Computed values

YNi<sub>3</sub>AlTl (space group Imma) / PET-OMat-S (machine-learned potential) / bulk modulus: 113 GPa
Mg<sub>2</sub>La<sub>2</sub>BiSbO (space group Cmcm) / MACE-MPA-0 (machine-learned potential) / bulk modulus: 57 GPa
ScTiAg<sub>4</sub> (space group P4/mmm) / PBEsol / bulk modulus: 118 GPa
GdYNb2O8 (space group I-4m2) / SevenNet-0 (machine-learned potential) / bulk modulus: 119 GPa